An O atom (bonded to 2 Ga and 1 Zn; 1.81 Å from the defect) at interstitial H (charge +1; as a hydroxyl; nearest metals Zn at 2.4 Å, Ga at 2.5 Å, Ga at 2.6 Å, In at 2.8 Å and In at 3.0 Å) in InGaZnO4 in a low-density amorphous state at 4.75 g/cm³ was studied in r²SCAN (remark: not checked against measurements; a learned potential made the glass; includes a lasting rearrangement of the glass; without the cell's charged background, about 0.2 eV higher per unit of positive charge; with the core hole its sign may differ), where its O 1s binding energy shift in the initial-state approximation, relative to the O mean in the pristine film equals 0.44 eV and its initial-state O 1s core-level binding energy shift relative to the same atom in the defect-free structure equals 0.35 eV.